Computed values

1. vitreous SiO₂, one He atom, lowest-energy site in one cell, centered 3.23 Å from the nearest atom of the pristine glass, shortest contact He–O 3.23 Å: r2SCAN on r2SCAN+rVV10 geometries (remark: not checked against measurements; a learned potential made the glass) ΔE_sol (free gas → dissolved state, negative if exothermic) 0.00 eV
2. amorphous InGaZnO4, O atom (neighbours Ga at 1.79 Å (which has 3 O), Zn at 1.94 Å (4 O), Zn at 1.95 Å (4 O); 3.01 Å from the defect) at an O vacancy (charge +1; the missing O was bonded to 2 Ga and 1 Zn; nearest metals Ga at 1.7 Å, Zn at 1.9 Å, In at 2.8 Å, Ga at 2.8 Å and In at 3.4 Å): LAK on r2SCAN geometries (remark: a learned potential made the glass; this form is never the stable one in HSE06) site-projected s spin magnetisation (PAW sphere) 0.005 electrons, spin-up minus spin-down p occupancy of the atom's PAW sphere 0.068 electrons